{"formula": "CdInSbSe", "sg": "R3m", "xc": "DFT (r2SCAN)", "unit-cell edge length a [angstrom]": 4.515, "unit cell dimension c [angstrom]": 21.86}
{"formula": "Zn8SSeTe6", "sg": "Pmm2", "xc": "DFT (r2SCAN)", "unit-cell edge length a [angstrom]": 8.457, "b lattice parameter [angstrom]": 8.464, "unit cell dimension c [angstrom]": 5.939}
{"formula": "Cd3ZnSe2Te2", "sg": "Pmm2", "xc": "hybrid DFT (HSE06)", "unit-cell edge length a [angstrom]": 4.396, "b lattice parameter [angstrom]": 4.423, "unit cell dimension c [angstrom]": 12.54}
{"formula": "Ti4MnAu3", "sg": "P4/mmm", "case": "Zr_Ti (13-fold site), 25% Zr-doped", "xc": "DFT (r2SCAN)", "unit-cell edge length a [angstrom]": 3.040, "unit cell dimension c [angstrom]": 14.48, "mean dopant–neighbour distance over the 13 closest atoms [angstrom]": 2.947, "change in average atomic volume [%]": 4.788}